- Ru3GeSi2 [Pmma], (0 0 1)-oriented surface: DFT-r2SCAN adsorption energy of intact H2O (r²SCAN) -0.24 eV